Simulation summary

bilayer of GaSe-type Ga2SSe (Se-Ga-Ga-S from the bottom) on ZrS2 in AbC BccB stacking, sites labeled bottom to top, uppercase for anions and lowercase for cations, strained to the same lattice parameter; rev-vdW-DF2 (remark: not checked against measurements; sensitive to the choice of valence shells); energy relative to AbC AbbA stacking 16.66 meV per unit cell; interlayer spacing between the facing atomic planes 3.146 Å
a bilayer of GaSe-type Ga2SSe (Se-Ga-Ga-S from the bottom) on PtSe2 with its upper layer shifted 5/12 of the cell's long diagonal from AbC CaaC stacking, sites lettered from the bottom, anions in capitals, strained to a common lattice, AbC AbbA is at 1/3; r2SCAN+rVV10 (remark: not checked against measurements); energy relative to AbC AbbA stacking 7.80 meV per unit cell; interlayer spacing between the facing atomic planes 3.280 Å; electrostatic potential step (vacuum above minus below) -58.9 mV
parallel bilayer of GaSe-type AlS on PtS2 with its upper layer shifted 7/12 of the cell's long diagonal from AbC CaaC stacking, labels start at the bottom plane, anions in upper case, common lattice imposed by strain, AbC AbbA falls at 1/3; r2SCAN+rVV10 (remark: not checked against measurements); energy relative to AbC AbbA stacking 7.47 meV per unit cell; interlayer spacing between the facing atomic planes 3.206 Å; electrostatic potential step (vacuum above minus below) 126.1 mV
bilayer of GaSe-type GaInS2 (S-Ga-In-S from the bottom) on HfSe2 in AbC BccB stacking, sites labeled bottom to top, uppercase for anions and lowercase for cations, strained to the same lattice parameter; rev-vdW-DF2 (remark: not checked against measurements; sensitive to the choice of valence shells); energy relative to AbC AbbA stacking 21.06 meV per unit cell; interlayer spacing between the facing atomic planes 3.160 Å